Calculated properties

| crystal | system | functional | remark | result |
|---|---|---|---|---|
| hydroxylated α-Al2O3(0001), with 15.3 bridging OH per nm² | C atom (in C4H10AlO; bonded to 3 H and C; one of 2 alike) of the adsorbed product of the step O-H* + AlMe2(OiPr) → O-AlMe(OiPr)* + CH4, coverage 0.73 per nm² | r2SCAN+rVV10 | the product may have lower forms | r(C-H) 1.09 Å; C–C bond length 1.52 Å; height z (z = 0 at the top heavy atom of the adsorbate-free surface) 4.3 Å |
| Ru(0001)-(2×2) with 0.25 ML of O in hcp sites | C atom (in C9H9O3Ru; bonded to 2 H, C and Ru; C-C 1.43 Å, C-Ru 2.23 Å) of the adsorbed product of the step Ru(dmbd)(CO)3 → C9H9O3Ru* + H* (Ru(dmbd)(CO)3 dissociates at a C-H bond of one of the diene's methyls; dmbd = 2,3-dimethylbutadiene), coverage 0.99 × 10¹⁴ cm⁻² | r2SCAN+rVV10 | the product may have lower forms | r(C-H) 1.08 Å; height z (z = 0 at the top heavy atom of the adsorbate-free surface) 2.4 Å |
| a-SiO₂ with CH₃ bonded to surface Si at 4.1 groups/nm² | surface C atom (bonded to 3 H, and to C of the adsorbate; 1.7 Å below the adsorbate-free surface's top heavy atom) beside reacted acetic acid (turned into C3H7O2 (with CH3 from the slab, on Si)), coverage 0.69 × 10¹⁴ cm⁻² | r2SCAN+rVV10 | one small patch, and a learned potential made the glass; other products may be lower | r(C-H) 1.09 Å; C–C bond distance to the adsorbed species 1.52 Å |
| surface-hydroxylated m-HfO₂(1̄11) (2.3 OH_t and 2.3 OH_br per nm²) | C atom (bonded to H, 2 C and Zr; one of 5 alike) of intact adsorbed ZrCp(NMe2)3, coverage 0.76 × 10¹⁴ cm⁻² | r2SCAN+rVV10 | - | r(C-H) 1.08 Å; shortest C–C bond length 1.41 Å; d_max(C–C) 1.42 Å; r(C-Zr) 2.56 Å; height z (z = 0 at the top heavy atom of the adsorbate-free surface) 3.9 Å |
| clean W(110) | C atom (bonded to H, N and C) of intact adsorbed pyridine, coverage 0.88 × 10¹⁴ cm⁻² | r2SCAN+rVV10 | - | r(C-H) 1.09 Å; r(C-N) 1.38 Å; C–C bond length 1.45 Å; height z (z = 0 at the top heavy atom of the adsorbate-free surface) 2.2 Å |
| bare CoSi2(111), ending in a Si-Co-Si trilayer | C atom (bonded to 3 H and C) of intact adsorbed EtOH, coverage 0.91 per nm² | r2SCAN+rVV10 | - | r(C-H) 1.09 Å; C–C bond length 1.50 Å; height z (z = 0 at the top heavy atom of the adsorbate-free surface) 3.4 Å |
| H/Si(100)-(2×1) (1 ML, one H per dimer atom) | C atom (in CH3O2; bonded to 2 H and 2 O) of reacted HCOOH (turned into CH3O2 (with H from the slab, on Si)), coverage 0.85 × 10¹⁴ cm⁻² | r2SCAN+rVV10 | other products may be lower | r(C-H) 1.09 Å; C-O bond length (min) 1.40 Å; largest bond length d(C–O) 1.41 Å; height z (z = 0 at the top heavy atom of the adsorbate-free surface) 2.3 Å |
| bare Mo(110) | C atom (bonded to 3 H and C; one of 2 alike) of intact adsorbed AlMe2(OiPr), coverage 0.89 per nm² | r2SCAN+rVV10 | at best metastable, as a reacted form is lower | r(C-H) 1.09 Å; C–C bond length 1.51 Å; height z (z = 0 at the top heavy atom of the adsorbate-free surface) 3.7 Å |
| Si₀.₅Ge₀.₅(100)-p(2×2) (clean, asymmetric-dimer model) | C atom (in C3H9Si; bonded to 3 H and Si; one of 3 alike) of reacted SiMe3Cl (split into C3H9Si (on Ge) and Cl (on Si)), coverage 0.82 × 10¹⁴ cm⁻² | r2SCAN+rVV10 | one random arrangement of the alloy; other products may be lower | r(C-H) 1.09 Å; r(C-Si) 1.87 Å; height z (z = 0 at the top heavy atom of the adsorbate-free surface) 2.7 Å |
| bare C54-TiSi2(001) | C atom (bonded to H and 2 C, and to Ti of the surface; one of 3 alike) of intact adsorbed Pt(MeCp)Me3, coverage 0.64 per nm² | r2SCAN+rVV10 | the thin slab distorts; the surface is metastable, as it has a lower form; partly dissociated, with a bond stretched by over 18%; at best metastable, as a reacted form is lower | r(C-H) 1.08 Å; shortest C–C bond length 1.39 Å; d_max(C–C) 1.43 Å; C–Ti(surf) bond length 2.45 Å; height z (z = 0 at the top heavy atom of the adsorbate-free surface) 2.4 Å |
| pristine (010) facet of β-phase Ga₂O₃ | C atom (in C5HF6O2; bonded to H and 2 C, and to Ga of the surface) of reacted hexafluoroacetylacetone (enol) (split into C5HF6O2 (on Ga and O) and H (on O)), coverage 0.73 × 10¹⁴ cm⁻² | r2SCAN+rVV10 | the surface is metastable, as it has a lower form; other products may be lower | r(C-H) 1.09 Å; shortest C–C bond length 1.43 Å; d_max(C–C) 1.56 Å; C–Ga(surf) bond length 2.01 Å; height z (z = 0 at the top heavy atom of the adsorbate-free surface) 1.7 Å |
| clean NiSi(010) (Pnma setting, b the shortest axis) | C atom (bonded to H and 2 C, and to Ni of the surface) of intact adsorbed hexafluoroacetylacetone (enol), coverage 0.89 × 10¹⁴ cm⁻² | r2SCAN+rVV10 | the thin slab distorts; the surface is metastable, as it has a lower form | r(C-H) 1.09 Å; shortest C–C bond length 1.41 Å; d_max(C–C) 1.50 Å; C–Ni(surf) bond length 2.09 Å; height z (z = 0 at the top heavy atom of the adsorbate-free surface) 1.9 Å |
| pristine TiN(100) | C atom (bonded to H, O and C, and to Ti of the surface) of intact adsorbed MeCHO, coverage 0.86 × 10¹⁴ cm⁻² | r2SCAN+rVV10 | - | r(C-H) 1.10 Å; r(C-O) 1.43 Å; C–C bond length 1.51 Å; C–Ti(surf) bond length 2.24 Å; height z (z = 0 at the top heavy atom of the adsorbate-free surface) 2.1 Å |
| hydroxylated (0001) surface of hexagonal La₂O₃ with 10.0 OH groups per nm² | C atom (in C2H5S; bonded to 2 H, C and S) of reacted EtSH (split into C2H5S (on La) and H (on O)), coverage 0.83 × 10¹⁴ cm⁻² | r2SCAN+rVV10 | one of several forms of this termination; the surface is metastable, as it has a lower form; other products may be lower | r(C-H) 1.09 Å; C–C bond length 1.52 Å; r(C-S) 1.83 Å; height z (z = 0 at the top heavy atom of the adsorbate-free surface) 2.4 Å |
| clean Rh(111) | C atom (in C2H5Zn; bonded to 2 H, C and Zn) of reacted ZnEt2 (split into C2H5Zn (on Rh) and C2H5 (on Rh)), coverage 1.01 × 10¹⁴ cm⁻² | r2SCAN+rVV10 | other products may be lower | r(C-H) 1.09 Å; C–C bond length 1.52 Å; r(C-Zn) 1.96 Å; height z (z = 0 at the top heavy atom of the adsorbate-free surface) 4.0 Å |
| clean (100) surface of germanium with p(2×2) ordering of buckled dimers | C atom (in C2H6In; bonded to 3 H and In; one of 2 alike) of reacted InMe3 (split into C2H6In (on Ge) and CH3 (on Ge)), coverage 0.78 × 10¹⁴ cm⁻² | r2SCAN+rVV10 | other products may be lower | r(C-H) 1.09 Å; r(C-In) 2.17 Å; height z (z = 0 at the top heavy atom of the adsorbate-free surface) 2.6 Å |
| gaseous triethylantimony (SbEt3) | C atom (bonded to 3 H and C; one of 3 alike), single molecule in vacuum | r2SCAN+rVV10 | - | r(C-H) 1.09 Å; C–C bond length 1.52 Å |
| bixbyite (Ia-3) In₂O₃ with a hydroxylated (111) face carrying bridging OH at an areal density of 3.4 nm⁻² | C atom (in C9H24HfN3; bonded to 3 H and C; one of 3 alike) of the adsorbed product of the step O-H* + Hf(NEtMe)4 → O-Hf(NEtMe)3* + HNEtMe, coverage 0.56 × 10¹⁴ cm⁻² | r2SCAN+rVV10 | the product may have lower forms | r(C-H) 1.09 Å; C–C bond length 1.52 Å; height z (z = 0 at the top heavy atom of the adsorbate-free surface) 2.0 Å |
| gaseous (benzene)(1,3-cyclohexadiene)ruthenium (Ru(C6H6)(chd)) | C atom (bonded to H, 2 C and Ru; C-C 1.43 to 1.52 Å, C-Ru 2.16 Å; one of 2 alike), single molecule in vacuum | r2SCAN+rVV10 | - | r(C-H) 1.09 Å |
| gaseous thiophene | C atom (bonded to H, C and S; one of 2 alike), single molecule in vacuum | r2SCAN+rVV10 | - | r(C-H) 1.08 Å; C–C bond length 1.37 Å; r(C-S) 1.71 Å |
| Ir(111), with a quarter layer of O in fcc hollows (2×2) | C atom (in CH3; bonded to 3 H, and to O of the surface) of reacted AlMe2(OiPr) (split into C4H10AlO (on Ir and O) and CH3 (on O)), coverage 0.98 per nm² | r2SCAN+rVV10 | other products may be lower | r(C-H) 1.09 Å; C–O(surf) bond length 1.42 Å; height z (z = 0 at the top heavy atom of the adsorbate-free surface) 1.7 Å |
| bare AlN(10-10) | C atom (in C2H6N; bonded to 3 H and N; one of 2 alike) of reacted SiH(NMe2)3 (split into C4H13N2Si (on Al and N) and C2H6N (on Al)), coverage 1.08 per nm² | r2SCAN+rVV10 | other products may be lower | r(C-H) 1.10 Å; r(C-N) 1.45 Å; height z (z = 0 at the top heavy atom of the adsorbate-free surface) 2.5 Å |
| pristine RuAl(110) | C atom (in C2H6Al; bonded to 3 H and Al) of reacted AlHMe2 (split into C2H6Al (on Ru) and H (on Ru)), coverage 1.00 × 10¹⁴ cm⁻² | r2SCAN+rVV10 | other products may be lower | r(C-H) 1.09 Å; r(C-Al) 1.95 Å; height z (z = 0 at the top heavy atom of the adsorbate-free surface) 3.9 Å |
| pristine NiAl(110) | C atom (bonded to 2 H, C and S) of intact adsorbed EtSH, coverage 1.08 × 10¹⁴ cm⁻² | r2SCAN+rVV10 | - | r(C-H) 1.09 Å; C–C bond length 1.51 Å; r(C-S) 1.83 Å; height z (z = 0 at the top heavy atom of the adsorbate-free surface) 3.2 Å |